Crystal; System; Theory; Remark; Result
amorphous InGaZnO4 with 6.9 OH groups/nm²; "surface Ga atom (bonded to 3 O, and to Cl of the adsorbate; 1.2 Å below the adsorbate-free surface's top heavy atom) beside reacted SiHCl3 (split into Cl2HSi (on O) and Cl (on Ga)), 0.86 nm⁻² coverage"; HSE06 ΔSCF on r2SCAN+rVV10 geometries; "its lab check passed, but had no case like this; one small patch, and a learned potential made the glass; the surface is metastable, as it has a lower form; its calibration, in a metal, may not carry over; other products may be lower"; Ga 2p3/2 XPS peak position on a binding-energy scale zeroed at the adsorbate-free surface's vacuum level and calibrated with one measured line 1122.62 eV
bare GaN(10-10); "surface Ga atom (bonded to 3 N, and to Cl of the adsorbate; level with the adsorbate-free surface's top heavy atom) beside reacted SiH2Cl2 (split into ClH2Si (on Ga and N) and Cl (on Ga)), coverage 1.01 per nm²"; PBEsol ΔSCF on r2SCAN+rVV10 geometries; "its lab check passed, but had no case like this; its calibration, in a metal, may not carry over; other products may be lower"; Ga 2p3/2 XPS peak position on a binding-energy scale zeroed at the adsorbate-free surface's vacuum level and calibrated with one measured line 1122.35 eV
GaAs(110) (clean surface); "surface Ga atom (bonded to 3 As, and to O of the adsorbate; 0.5 Å below the adsorbate-free surface's top heavy atom; one of 2 alike) beside intact adsorbed MoO2Cl2, 0.74 nm⁻² coverage"; PBEsol ΔSCF on r2SCAN+rVV10 geometries; "its lab check passed, but had no case like this; its calibration, in a metal, may not carry over"; Ga 2p3/2 XPS peak position on a binding-energy scale zeroed at the adsorbate-free surface's vacuum level and calibrated with one measured line 1121.75 eV
pristine β-Ga2O3(010); -; PBEsol ΔSCF on r2SCAN+rVV10 geometries; "its lab check passed, but had no case like this; the surface is metastable, as it has a lower form; its calibration, in a metal, may not carry over"; vacuum-referenced Ga 2p3/2 XPS binding energy of the interior component at a depth of roughly 4 Å (calibrated to a single measured peak) 1122.89 eV